Calculated properties

crystal & system & functional & remark & core-level Hf 4f7/2 binding energy (from the vacuum level of the adsorbate-free surface, calibrated to one measured line) [eV] \\
\hline
aminated monoclinic HfO2(001), with 3.8 bridging NH2 and 3.8 bridging OH per nm² & surface Hf atom (bonded to 5 O and N, and to N of the adsorbate; 1.2 Å below the adsorbate-free surface's top heavy atom) beside intact adsorbed N2H4, coverage 0.95 per nm² & r2SCAN ΔSCF on r2SCAN+rVV10 geometries & its lab check passed, but had no case like this; the surface is metastable, as it has a lower form; its calibration, in a metal, may not carry over; less sure for a transition metal in a compound & 20.61 \\